Computed values

* WIrO4 (I41md), -0.8% uniaxial strain along [100]: PBEsol V/N 11.0 Å^3/atom
* In5AlP4As2 (P3m1): SevenNet-l3i5 (machine-learned potential) wavenumber of the lowest-lying optical phonon at the Brillouin zone centre (negative if imaginary) 32.41 cm-1
* Mn3Sn (Fm-3m), -4.5% uniaxial strain along [001]: PBEsol (remark: not the ground state; doubtful) mass density 9.014 g/cc, average nearest-neighbor distance 2.571 Å, distance from manganese to the closest atom in its first coordination shell 2.571 Å, distance from manganese to the furthest atom in its first coordination sphere 2.571 Å, mean transverse strain ε_trans -0.037 %
* AlFeOsTi (F-43m), +3.6% biaxial strain in the (001) plane: LDA V/N 13.2 Å^3/atom
* C10H16N4O4 (P21/c), at 2 GPa: PET-OMat-S+D3(BJ) (machine-learned potential) wavenumber of the lowest-lying optical phonon at the Brillouin zone centre (negative if imaginary) -156.8 cm-1
* Sr2SeI2 (R-3m), on the lattice of Sr2TeI2: r²SCAN+D3(BJ) elastic stiffness coefficient c33 7.20 GPa, elastic stiffness coefficient c44 3.24 GPa, ν_VRH 0.172
* ZrS2I2 (P-1): SevenNet-0+D3(BJ) (machine-learned potential) bulk modulus K 22 GPa
* Pt2NbS4Se2 (C2/m), at 4.5 GPa: rev-vdW-DF2 electronic DOS in a window of about ±0.2 eV centered on the Fermi energy 0.507 states/eV per atom
* ordered Sn1.5Ge1.5Pb (R3m): PET-MAD-S 1.6 (machine-learned potential) modulus of rigidity (Hill average) 19.49 GPa, E_Hill 51.06 GPa, elastic stiffness coefficient c11 75.06 GPa, elastic stiffness coefficient c12 32.53 GPa, elastic stiffness coefficient c13 27.23 GPa, elastic stiffness coefficient c33 78.99 GPa
* Mn3FeCo2Ni6 (Pmm2), +2% biaxial strain in the (001) plane: r2SCAN (remark: doubtful: it relaxed to a cell whose proportions differ from the given one's by over 8%) net spin moment 1.84 μB/atom
* PtKO6I (P312): MACE-MPA-0 (machine-learned potential) modulus of rigidity (Hill average) 23.81 GPa, E_Hill 61.17 GPa, elastic stiffness coefficient c11 131.4 GPa, elastic stiffness coefficient c12 52.34 GPa, elastic stiffness coefficient c13 21.25 GPa, elastic stiffness coefficient c33 45.67 GPa
* C6H3Cl3 (C2/c), -2.4% biaxial strain in the (001) plane, other dimensions held: PET-OMat-S+D3(BJ) (machine-learned potential) ΔE vs. the undeformed cell 1.853 meV per atom, mean biaxial stress (tension positive) -0.930 GPa
* TiHf2TaSi4 (Pmmm), +1.5% uniaxial strain along [100]: r2SCAN V/N 16.3 Å^3/atom
* GaCo3Mn2 (Cmmm): PBEsol electronic DOS in a window of about ±0.2 eV centered on the Fermi energy 0.489 states/eV per atom, DOS spin polarization near EF 77.69 %, largest on-site spin moment 2.674 μB
* SnBi2TeSe4 (P1): PBEsol enthalpy of formation -0.15 eV/atom
* PbNi2Y (P63/mmc): r2SCAN enthalpy of formation -0.33 eV/atom
* ε-TeI4: PBE0@PBE calculated min. direct gap 3.099 eV
* Al10Cu2Au3Pt (Amm2): PET-MAD-S 1.6 (machine-learned potential) enthalpy of formation -0.22 eV/atom
* NbGaBa2O6 (Fm-3m): TASK (remark: doubtful) hole effective mass (harmonic mean over directions) 1.365 m_0
* Pb2Zn2KRb3 (Pm), -0.75% biaxial strain in the (001) plane: r2SCAN hole effective mass (harmonic mean over directions) 1.133 m_0, ΔE vs. the undeformed cell 0.192 meV per atom, mean biaxial stress (tension positive) -0.088 GPa
* C3HClO3 (P21/c): GW (G0W0@HSE06) calculated min. direct gap 8.220 eV
* PuSi3 (P4/mmm): r2SCAN V/N 16.3 Å^3/atom
* La6Sn3Se2 (I4/mmm): r2SCAN enthalpy of formation -1.08 eV/atom
* C4H6Cl10Ge4 (P-1): r²SCAN+D3(BJ) (remark: doubtful) electron effective mass 1.79 m_0
* NiHfSi3 (P2/m), -1.6% biaxial strain in the (100) plane: SevenNet-l3i5 (machine-learned potential) V/N 14.6 Å^3/atom
* AlFe6Si (P4/mmm): PET-OMat-S (machine-learned potential) (remark: without LO-TO splitting) highest-frequency Γ mode without LO–TO splitting 350 cm-1
* Ag3Pt (I4/mmm): PET-OMat-S (machine-learned potential) bulk modulus K 119 GPa
* Al4Ni2PtIr (I4mm), +3% uniaxial strain along [110], other dimensions held: r2SCAN electronic DOS in a window of about ±0.2 eV centered on the Fermi energy 0.451 states/eV per atom, ΔE vs. the undeformed cell 7.973 meV per atom, longitudinal stress in uniaxial tension (+) or compression (−) 6.232 GPa
* HgCuAgGeTe4 (C2), C2 order: PBEsol V/N 29.9 Å^3/atom
* ordered Mo0.5W0.5Al5 (P312): HSE06 calculated energy band gap 0.00 eV
* P2-CoNaO2, +3% shear strain between [1-100] and [0001]: r2SCAN (remark: doubtful) electron effective mass 1.15 m_0
* CoAgCu3 (R3m), -3% biaxial strain in the (0001) plane: PBEsol V/N 11.9 Å^3/atom